Simulation summary

formula & space group & system & method & result \\
\hline
hexagonal MnCoGe & P6$_{3}$/mmc & biaxially strained by +0.8% in the (10-10) plane & PBEsol+DMFT & largest lasting moment of a d shell in the paramagnet 3.183 μB; largest instantaneous moment of a d shell 3.412 μB \\
2H-MoTe2 & P63/mmc & at 3 GPa & PBEsol+DMFT & largest lasting moment of a d shell in the paramagnet 0.045 μB; largest instantaneous moment of a d shell 1.778 μB \\
CuTi2As3 & P-4m2 & on the lattice of CuHf2As3 & PBEsol+DMFT & largest lasting moment of a d shell in the paramagnet 0.171 μB; largest instantaneous moment of a d shell 1.603 μB; mass enhancement of the quasiparticles 1.165 \\
MnRh & Pm-3m & - & PBEsol+DMFT & largest lasting moment of a d shell in the paramagnet 3.803 μB; largest instantaneous moment of a d shell 3.931 μB \\
Co$_{3}$CuAl$_{2}$ & P4mm & - & PBEsol+DMFT & largest lasting moment of a d shell in the paramagnet 0.644 μB; largest instantaneous moment of a d shell 1.500 μB; mass enhancement of the quasiparticles 2.014 \\
SrCo2Sn2 & I4/mmm & - & PBEsol+DMFT & largest lasting moment of a d shell in the paramagnet 0.308 μB; largest instantaneous moment of a d shell 1.439 μB; mass enhancement of the quasiparticles 1.546 \\
VS$_{2}$ (vanadium disulfide) & P6$_{3}$/mmc & - & PBEsol+DMFT & largest lasting moment of a d shell in the paramagnet 0.467 μB; largest instantaneous moment of a d shell 1.854 μB; mass enhancement of the quasiparticles 1.448 \\
NbCo$_{4}$Ga & F-43m & - & PBEsol+DMFT & largest lasting moment of a d shell in the paramagnet 0.252 μB; largest instantaneous moment of a d shell 1.738 μB; mass enhancement of the quasiparticles 1.473 \\